a bilayer of GaSe-type Ga2SSe (S-Ga-Ga-Se from the bottom) on HfS2 midway between AbC AbbA and AbC BccB stacking (sites lettered from the bottom, anions in capitals, strained to a common lattice) was studied in rev-vdW-DF2 (remark: not checked against measurements; sensitive to the choice of valence shells), where its energy relative to AbC AbbA stacking equals 21.47 meV per unit cell and its interlayer distance between facing atomic planes equals 3.157 Å.